Simulation summary

crystal  symmetry  theory  remark  result
NbIr₃ (100) [Pm-3m] on InN (10-10) [P6₃mc]  -  r2SCAN+rVV10  this method failed a lab check: work of separation  work of separation 3.21 J m-2
P63/mmc Mg(10-11) on Pca21 ZrO2(110), fit 3  -  r2SCAN+rVV10  -  minimum distance across the interface d_min 1.96 Å; interfacial dipole 1.17 eV
Ca2Pt3O8  R-3m  hybrid DFT (HSE06)  -  calculated bandgap 2.9 eV
film of Al₃Sc (111) on Si-ended Ti₃SiC₂ (0001)  -  r2SCAN+rVV10  -  work of separation 2.55 J m-2; work of adhesion (capped at twice the metal surface energy) 2.55 J m-2; Young's contact angle 45.4 degrees; interface spacing 2.19 Å
InAs/In0.625Ga0.375As0.8125Sb0.1875 on In0.81Al0.19As(001)  -  HSE06+SOC  -  conduction-band edge of In₀.₆₂₅Ga₀.₃₇₅As₀.₈₁₂₅Sb₀.₁₈₇₅ above that of InAs 0.119 eV; valence-band edge of InAs above that of In₀.₆₂₅Ga₀.₃₇₅As₀.₈₁₂₅Sb₀.₁₈₇₅ -0.134 eV; calculated bandgap of InAs 0.313 eV; calculated bandgap of In₀.₆₂₅Ga₀.₃₇₅As₀.₈₁₂₅Sb₀.₁₈₇₅ 0.298 eV
PbTi₃O₇ (101) [P2₁/m] on RbHoS₂ (11-20) [R-3m]  -  r2SCAN+rVV10  -  work of separation 0.833 J m-2; minimum distance across the interface d_min 2.23 Å; interfacial dipole 0.774 eV
Ru/Ge (110)  -  DFT (r2SCAN)  -  interfacial energy σ 1.15 J m-2
a-SiO₂/a-HfO₂ interface with YO_x interlayer  -  DFT (r2SCAN)  a learned potential made the glass  V_t shift -0.468 V; added stack thickness Δt 2.57 Å; formation energy E_f per cation (crystalline oxide reference) -0.048 eV
Fe₃Al (111) [Fm-3m] on Ge₄As₂Te₇ (0001) [R-3m]  -  r2SCAN+rVV10  this method failed a lab check: work of separation  work of separation 1.91 J m-2
MoSi₂ (110) contact to single-layer SnS₂  -  r2SCAN+rVV10 with HSE06 band edges  the sheet didn't stay whole; this method failed a lab check: a barrier's change between two contacts, against spectra  Φ_Bn 0.221 eV; Φ_Bp 2.24 eV
Au (111) [Fm-3m]/BiAlO₃ (11-20) [R3c]  -  r2SCAN+rVV10 with HSE06 band edges  this method failed a lab check: a barrier's change between two metals on one substrate  Φ_Bn 1.25 eV; Φ_Bp 2.43 eV
a-ZrO₂ with a BiCu overlayer  -  DFT (r2SCAN)  a learned potential made the glass  Φ_m of the separated electrode 4.14 eV; unrelaxed W_sep 0.228 J m-2
P-3m1 CaO2H2(0001) on P-3m1 MgI2(0001)  -  r2SCAN+rVV10 with HSE06 band edges  -  valence-band edge of CaO₂H₂ above that of MgI₂ 0.779 eV; conduction-band edge of CaO₂H₂ above that of MgI₂ 2.78 eV
BaTiO₃ (11-20) [R3m] on CuGaSe₂ (101) [I-42d], fit 2  -  r2SCAN+rVV10  -  work of separation 0.800 J m-2; minimum distance across the interface d_min 1.89 Å
P63/mmc Mg(0001) on Fd-3m Ge(111)  -  r2SCAN+rVV10  -  minimum distance across the interface d_min 2.69 Å; interfacial dipole -0.829 eV
a-HfO₂ with a TcSi₃ overlayer  -  DFT (r2SCAN)  a learned potential made the glass  Φ_m of the separated electrode 4.73 eV; unrelaxed W_sep 1.80 J m-2